DFT-HSE06 run on C in Fd-3m, Be on C's site, charge 0, spin 1, about Cs symmetry, nucleus: C with 3 C at 1.50 to 1.52 Å and 1 Be at 1.61 Å, 2.74 Å from the atom with the most spin finished: A_iso(¹³C) = 5.89 MHz, axial component b of the carbon-13 hyperfine tensor (A∥ = a + 2b) = 4.31 MHz, spin-up minus spin-down electron count in the atom's Voronoi cell = 0.068 electrons, net s-electron spin within the atom's projector augmented-wave sphere = 0.003 electrons, net p-electron spin within the atom's projector augmented-wave sphere = 0.046 electrons
PBEsol on HSE06 geometries run on 4H-carborundum, substitutional Ti on the Si site adjacent to a C self-interstitial, 4H polytype, charge -1, spin 1/2, on the quasi-cubic site of Si, about Cs symmetry, nucleus: C with 4 Si at 1.83 to 1.90 Å, 2.61 Å from the atom with the most spin, mean of 2 alike finished: A_iso(¹³C) = 21.0 MHz, axial component b of the carbon-13 hyperfine tensor (A∥ = a + 2b) = 2.17 MHz, spin-up minus spin-down electron count in the atom's Voronoi cell = 0.023 electrons